Within PBEsol on HSE06 geometries, the F-Zr pair (F_O–Zr_Hf) in o-hafnium dioxide (No. 29) (charge 0, spin 1/2, on the O site with 3 Hf at a mean 2.10 Å, about C1 symmetry, nucleus: Hf with 7 O at 2.04 to 2.26 Å, 3.48 Å from the atom with the most spin) (remark: the electron may be partly the host's own) is found to have a net spin on the atom (in its Voronoi cell) of 0.010 electrons.